DFT results

amorphous In-Ga-Zn oxide (In:Ga:Zn = 1:1:4), O atom (neighbours Zn at 1.99 Å (which has 4 O), In at 2.14 Å (6 O), In at 2.21 Å (5 O), In at 2.44 Å (6 O); 2.55 Å from the defect) at an O vacancy holding one H (charge -1; as H on metal; the missing O was bonded to 1 In and 2 Zn; nearest metals Zn at 1.6 Å, Zn at 1.8 Å, In at 1.8 Å, In at 2.8 Å and Zn at 2.8 Å) by LAK ΔSCF on r2SCAN geometries (remark: not checked against measurements; a learned potential made the glass; metals trap two of the electrons, and in HSE06 such forms are almost never as stable as charge +1; without the cell's charged background, about 0.2 eV higher per unit of positive charge) → XPS chemical shift ΔE_b of the O 1s level relative to its mean in the defect-free film -0.75 eV
interstitial H in amorphous In-Mg oxide (In:Mg = 5:1), 145-atom sample no. 4, Fermi level at the conduction band minimum, against ½H2 by hybrid DFT (HSE06) (remark: a learned potential made the glass; not checked against measurements) → E_f at the most stable site (q = +1) -1.16 eV, lowest formation energy over sites at charge -1, considering only hydride configurations at -1 1.21 eV
indium arsenide (space group F-43m), relaxed (111)[11-2] shear, constant hydrostatic P = 8 GPa, stress and strain measured from the pressurized state by DFT (r2SCAN) → shear stress based on instantaneous area at a shear strain γ of 21% 2.30 GPa, shear stress based on instantaneous area at a shear strain γ of 24.5% 2.38 GPa, shear stress based on instantaneous area at a shear strain γ of 26.2% 2.39 GPa, shear stress based on instantaneous area at a shear strain γ of 28% 2.38 GPa, shear stress based on instantaneous area at a shear strain γ of 31.5% 2.30 GPa
the aqueous cleavage of the Si-Ge bond of SiH2(GeH3)-GeH3 (a cluster model of SiGe) by water, 6 further explicit waters, in pure water, associative path by ωB97M-V/C-PCM//B3LYP-D4 (remark: this method missed its lab check) → G_rel of the reactant complex (RC) at 25 °C, with the infinitely separated reactants set to zero 39.5 kJ mol⁻¹, ΔG of the first intermediate (adduct) vs. separated reactants at 25 °C 101.8 kJ mol⁻¹, G(TS2) − G(separated reactants) for the Si–Ge bond-breaking step at 25 °C 112.9 kJ mol⁻¹, Gibbs free energy of the second intermediate (bond cleaved, new group on the central atom) relative to the separated reactants at 25 °C 106.6 kJ mol⁻¹, product-complex free energy at 25 °C, referenced to the free reactants -25.5 kJ mol⁻¹